First-principles data

At the r²SCAN level, calcium diffusion by exchange with a vacancy in MoP [P-6m2, #187] (replacing molybdenum, with a molybdenum-site vacancy as its partner) (remark: a structure wasn't relaxed in its final electronic state) shows a Bader charge of Ca in the lowest-energy configuration of 1.23 e, a local magnetic moment on Ca in the most stable configuration of 0 μ_B, a defect relaxation volume in the ground state of 9.7 Å^3, a minimum Ca-P distance in the ground state of 2.59 Å and a minimum Ca-Mo distance in the ground state of 3.19 Å.

At the r²SCAN level, a pair made of a carbon atom occupying an oxygen lattice site and a calcium atom occupying a hafnium lattice site in monoclinic HfO2 (charge +2, on the O site with 3 Hf at 2.04 to 2.14 Å, atom: Ca with 6 O at 2.19 to 2.35 Å and 1 C at 2.52 Å, part of the defect) shows a ground-state Bader charge of Ca of 1.54 e.